Calculated properties

compound; symmetry; method; shear sound speed (polycrystalline) [km s⁻¹]; Debye characteristic temperature from elastic data [K]
CdLi₂Mg₃Sc₂Te₈; C2; PET-OMat-S (machine-learned potential); 1.165; 120.6